{"compound": "hexagonal TiCoGe", "space_group": "P-62m, hexagonal", "system": "+3.6% biaxial strain in the (0001) plane, other dimensions held", "method": "r2SCAN meta-GGA", "remark": "doubtful; without LO-TO splitting", "highest zone-center phonon [cm⁻¹]": 279}
{"compound": "cubic OsGe", "space_group": "P2_13, cubic", "method": "HSE06 hybrid DFT", "remark": "without LO-TO splitting", "highest zone-center phonon [cm⁻¹]": 318}
{"compound": "orthorhombic Rh2CdZn3", "space_group": "Cmmm, orthorhombic", "method": "HSE06 hybrid DFT", "calculated band gap [eV]": 0.00}
{"compound": "MgMn5SSe5", "space_group": "Cm", "method": "r2SCAN meta-GGA", "remark": "not the ground state", "volume [Å³ per atom]": 20.0}